DFT results

At the harmonic transition-state theory on RPBE//rev-vdW-DF2 level, the reaction AlH* → Al* + H* on the Al/Sc-terminated Al3Sc(111) surface shows a log10 of the forward rate coefficient in s⁻¹ at 200 °C of 8.9, a log10 of the forward rate coefficient in s⁻¹ at 300 °C of 9.6, a log10 of the forward rate coefficient in s⁻¹ at 400 °C of 10.1 and a log₁₀(k_−1/s⁻¹), reverse step, per site with θ = 1 for each reacting adsorbate, T = 300 °C of 8.1.